aqueous reaction CH3C(O)OOH + H16OSi10 (SMILES O[SiH]1[SiH]2[SiH2][SiH]3[SiH2][SiH]([SiH2]2)[SiH2][SiH]1[SiH2]3) → CH3COOH + H16O2Si10 (SMILES O[Si]1(O)[SiH]2[SiH2][SiH]3[SiH2][SiH]([SiH2]2)[SiH2][SiH]1[SiH2]3), undissociated molecules at 1 mol/L in pure water, no explicit solvent; ωB97M-V/SMD//B3LYP-D4 (remark: checked against only a few measurements); Gibbs energy of reaction at 25 °C -435.8 kJ/mol; electronic energy of reaction -444.1 kJ/mol
the aqueous reaction CH3C(O)OOH + SiH2(GeH3)2 → CH3COOH + SiH(OH)(GeH3)2, undissociated molecules at 1 mol/L in pure water, no explicit solvent; PBE0-D3(BJ)/SMD//B3LYP-D4 (remark: checked against only a few measurements); Gibbs energy of reaction at 25 °C -396.4 kJ/mol
the aqueous reaction SiF(OSiH3)3 + H3PO4 → SiF(OSiH3)2(OP(O)(OH)2) + SiH3(OH), undissociated molecules at 1 mol/L in pure water, no explicit solvent; LC-ωPBE-D3(BJ)/SMD//B3LYP-D4 (remark: checked against only a few measurements); Gibbs energy of reaction at 25 °C 13.8 kJ/mol
aqueous-phase reaction between SiF2(NH2)(NHSiH3) and H2O forming SiH3(NH2) and SiF2(OH)(NH2), undissociated molecules at 1 mol/L in pure water, no explicit solvent; r2SCAN-D4/SMD//B3LYP-D4 (remark: checked against only a few measurements); Gibbs energy of reaction at 25 °C -35.5 kJ/mol
aqueous-phase reaction between SiF(OSiH3)3 and NH3 forming HF and Si(NH2)(OSiH3)3, undissociated molecules at 1 mol/L in pure water, no explicit solvent; r2SCAN-D4/SMD//B3LYP-D4 (remark: checked against only a few measurements; the continuum hydrates HF too weakly); Gibbs energy of reaction at 25 °C 81.4 kJ/mol
aqueous-phase reaction between CH3C(O)OOH and GeHF(GeH3)2 forming CH3COOH and GeHF(GeH3)(OGeH3), undissociated molecules at 1 mol/L in pure water, no explicit solvent; PBE0-D3(BJ)/SMD//B3LYP-D4 (remark: checked against only a few measurements); Gibbs energy of reaction at 25 °C -352.0 kJ/mol
solution-phase reaction H3PO4 + B(OH)2(NHSiH3) → SiH3(NH2) + P(O)(OH)2(OB(OH)2) with water as the solvent, undissociated molecules at 1 mol/L in pure water, no explicit solvent; PBE0-D3(BJ)/SMD//B3LYP-D4 (remark: checked against only a few measurements); Gibbs energy of reaction at 25 °C -6.6 kJ/mol
aqueous-phase reaction between H2O and Ge(OH)(GeH3)2(SiH3) forming Ge(OH)2(GeH3)2 and SiH4, undissociated molecules at 1 mol/L in pure water, no explicit solvent; DLPNO-CCSD(T)/CBS//B3LYP-D4 plus ωB97M-V/SMD solvation (remark: checked against only a few measurements); Gibbs energy of reaction at 25 °C -21.5 kJ/mol
reaction H2O + Sn(OH)3(OGa(OH)2(H2O)) → Ga(OH)3(H2O) + Sn(OH)4 in aqueous solution, undissociated molecules at 1 mol/L in pure water, no explicit solvent; LC-ωPBE-D3(BJ)/SMD//B3LYP-D4 (remark: checked against only a few measurements); Gibbs energy of reaction at 25 °C -0.8 kJ/mol
aqueous-phase reaction between H2O and Si(OH)3(CH2SiH3) forming SiH3(CH3) and Si(OH)4, undissociated molecules at 1 mol/L in pure water, no explicit solvent; r2SCAN-D4/SMD//B3LYP-D4 (remark: checked against only a few measurements); Gibbs energy of reaction at 25 °C -100.4 kJ/mol
solution-phase reaction H3PO4 + SiF(OH)3 → H2O + SiF(OH)2(OP(O)(OH)2) with water as the solvent, undissociated molecules at 1 mol/L in pure water, no explicit solvent; DLPNO-CCSD(T)/CBS//B3LYP-D4 plus ωB97M-V/SMD solvation (remark: checked against only a few measurements); Gibbs energy of reaction at 25 °C 11.7 kJ/mol
aqueous-phase reaction between SiF(SiH3)3 and H2O2 forming HF and Si(OOH)(SiH3)3, undissociated molecules at 1 mol/L in pure water, no explicit solvent; LC-ωPBE-D3(BJ)/SMD//B3LYP-D4 (remark: checked against only a few measurements; the continuum hydrates HF too weakly); Gibbs energy of reaction at 25 °C 46.6 kJ/mol
aqueous-phase reaction between H2O and SiCl(OSiH3)3 forming HCl and Si(OH)(OSiH3)3, undissociated molecules at 1 mol/L in pure water, no explicit solvent; PBE0-D3(BJ)/SMD//B3LYP-D4 (remark: checked against only a few measurements); Gibbs energy of reaction at 25 °C -4.8 kJ/mol
aqueous-phase reaction between H2O and SiHF2(OH) forming SiF2(OH)2 and H2, undissociated molecules at 1 mol/L in pure water, no explicit solvent; LC-ωPBE-D3(BJ)/SMD//B3LYP-D4 (remark: checked against only a few measurements); Gibbs energy of reaction at 25 °C -82.1 kJ/mol
aqueous-phase reaction between H2O and Si(OH)3(SiH3) forming Si(OH)4 and SiH4, undissociated molecules at 1 mol/L in pure water, no explicit solvent; PBE0-D3(BJ)/SMD//B3LYP-D4 (remark: checked against only a few measurements); Gibbs energy of reaction at 25 °C -109.9 kJ/mol
reaction NH2OH + Zr(OH)3(OZr(OH)3) → Zr(OH)3(ONH2) + Zr(OH)4 in aqueous solution, undissociated molecules at 1 mol/L in pure water, no explicit solvent; ωB97M-V/C-PCM//B3LYP-D4 (remark: checked against only a few measurements); Gibbs energy of reaction at 25 °C -21.9 kJ/mol
aqueous reaction H3PO4 + [BF(OH)2(OSiH3)]⁻ → [P(O)(OH)2(OBF(OH)2)]⁻ + SiH3(OH), undissociated molecules at 1 mol/L in pure water, no explicit solvent; ωB97M-V/C-PCM//B3LYP-D4 (remark: checked against only a few measurements); Gibbs energy of reaction at 25 °C -45.8 kJ/mol
aqueous-phase reaction between H2O2 and SiF2(OH)(SiH3) forming H2O and SiF2(OH)(OSiH3), undissociated molecules at 1 mol/L in pure water, no explicit solvent; r2SCAN-D4/SMD//B3LYP-D4 (remark: checked against only a few measurements); Gibbs energy of reaction at 25 °C -530.3 kJ/mol
the aqueous reaction HF + GeF3(SnH3) → GeF4 + SnH4, undissociated molecules at 1 mol/L in pure water, no explicit solvent; ωB97M-V/SMD//B3LYP-D4 (remark: checked against only a few measurements; the continuum hydrates HF too weakly); Gibbs energy of reaction at 25 °C 54.8 kJ/mol; electronic energy of reaction 65.4 kJ/mol
the aqueous reaction H3PO4 + Si(OH)3(OSi(OH)2(NHSiH3)) → SiH3(NH2) + Si(OH)2(OSi(OH)3)(OP(O)(OH)2), undissociated molecules at 1 mol/L in pure water, no explicit solvent; PBE0-D3(BJ)/SMD//B3LYP-D4 (remark: checked against only a few measurements); Gibbs energy of reaction at 25 °C -38.9 kJ/mol
Ti(OH)3(OTi(OH)3) + H2O → 2 Ti(OH)4 in water, undissociated molecules at 1 mol/L in pure water, no explicit solvent; ωB97M-V/C-PCM//B3LYP-D4 (remark: checked against only a few measurements); Gibbs energy of reaction at 25 °C 9.7 kJ/mol
the aqueous reaction HF + SiH2(SiH3)2 → SiHF(SiH3)2 + H2, undissociated molecules at 1 mol/L in pure water, no explicit solvent; ωB97M-V/C-PCM//B3LYP-D4 (remark: checked against only a few measurements); Gibbs energy of reaction at 25 °C -77.9 kJ/mol
the aqueous reaction Si(CH3)(OSiH3)3 + H2SO4 → Si(CH3)(OSiH3)2(OS(O)2(OH)) + SiH3(OH), undissociated molecules at 1 mol/L in pure water, no explicit solvent; PBE0-D3(BJ)/SMD//B3LYP-D4 (remark: checked against only a few measurements); Gibbs energy of reaction at 25 °C 16.8 kJ/mol
reaction HBr + Mo(O)2(OH)(OMo(O)2(OH)) → Mo(O)2Br(OH) + Mo(O)2(OH)2 in aqueous solution, undissociated molecules at 1 mol/L in pure water, no explicit solvent; LC-ωPBE-D3(BJ)/SMD//B3LYP-D4 (remark: checked against only a few measurements); Gibbs energy of reaction at 25 °C -6.2 kJ/mol
aqueous-phase reaction between H2O2 and SiH2(GeH3)2 forming SiH2(OOH)(GeH3) and GeH4, undissociated molecules at 1 mol/L in pure water, no explicit solvent; PBE0-D3(BJ)/SMD//B3LYP-D4 (remark: checked against only a few measurements); Gibbs energy of reaction at 25 °C -25.5 kJ/mol
the aqueous reaction H2O + H15FOSi10 (SMILES O[Si]1(F)[SiH]2[SiH2][SiH]3[SiH2][SiH]([SiH2]2)[SiH2][SiH]1[SiH2]3) → H17FO2Si10 (SMILES O[Si](O)(F)[SiH]1[SiH2][SiH]2[SiH2][SiH2][SiH2][SiH]([SiH2]2)[SiH2]1), undissociated molecules at 1 mol/L in pure water, no explicit solvent; PBE0-D3(BJ)/SMD//B3LYP-D4 (remark: checked against only a few measurements); Gibbs energy of reaction at 25 °C -57.9 kJ/mol
the aqueous reaction SiF4 + NH3 → HF + SiF3(NH2), undissociated molecules at 1 mol/L in pure water, no explicit solvent; ωB97M-V/C-PCM//B3LYP-D4 (remark: checked against only a few measurements); Gibbs energy of reaction at 25 °C 46.8 kJ/mol
aqueous-phase reaction between H2O2 and Si(OH)3(CH2SiH3) forming H2O and Si(OH)3(OCH2SiH3), undissociated molecules at 1 mol/L in pure water, no explicit solvent; ωB97M-V/SMD//B3LYP-D4 (remark: checked against only a few measurements); Gibbs energy of reaction at 25 °C -306.9 kJ/mol; electronic energy of reaction -322.5 kJ/mol
the aqueous reaction H3PO4 + GeH2(GeH3)2 → P(O)(OH)2(OGeH2GeH3) + GeH4, undissociated molecules at 1 mol/L in pure water, no explicit solvent; DLPNO-CCSD(T)/CBS//B3LYP-D4 plus ωB97M-V/SMD solvation (remark: checked against only a few measurements); Gibbs energy of reaction at 25 °C -0.8 kJ/mol
the aqueous reaction HF + GeF3(SiH3) → GeF4 + SiH4, undissociated molecules at 1 mol/L in pure water, no explicit solvent; r2SCAN-D4/SMD//B3LYP-D4 (remark: checked against only a few measurements; the continuum hydrates HF too weakly); Gibbs energy of reaction at 25 °C 4.1 kJ/mol
aqueous-phase reaction between HCl and SiH2(GeH3)2 forming SiH2Cl(GeH3) and GeH4, undissociated molecules at 1 mol/L in pure water, no explicit solvent; ωB97M-V/SMD//B3LYP-D4 (remark: checked against only a few measurements); Gibbs energy of reaction at 25 °C -70.3 kJ/mol; electronic energy of reaction -66.8 kJ/mol
aqueous-phase reaction between NH2OH and Si(OH)(OSiH3)3 forming Si(ONH2)(OSiH3)3 and H2O, undissociated molecules at 1 mol/L in pure water, no explicit solvent; r2SCAN-D4/SMD//B3LYP-D4 (remark: checked against only a few measurements); Gibbs energy of reaction at 25 °C 11.8 kJ/mol